Simulation summary

Formula & Symmetry & System & Method & Result \\
\hline
Mg$_6$CuGa$_2$ intermetallic & #189 & neutral gallium-on-magnesium antisite defect (13-fold site), 27-atom simulation cell, with respect to the elemental phases & DFT (PBEsol) & ΔE$_f$ 0.22 eV \\
SrScHfPt$_2$ intermetallic & #119 & (100) facet, 9.1 Å thick & HSE06 hybrid DFT & work function 3.40 eV \\
lanthanum vanadium oxide LaVO$_4$ & #14 & lanthanum-site cerium, sublattice concentration 1/4 & PBEsol+SOC & net spin magnetisation per cell 0.926 Bohr magnetons; maximum local spin moment 0.817 Bohr magnetons; largest magnitude of the atomic orbital moment μ$_L$ 0.634 Bohr magnetons \\
Mo$_2$S$_5$TeW & #8 & two-dimensional (2D) nanosheet, 2-layer & HSE12s & computed E$_g$ (direct) 1.139 eV; hole effective mass m$_h$* harmonically averaged over directions 1.449 mₑ \\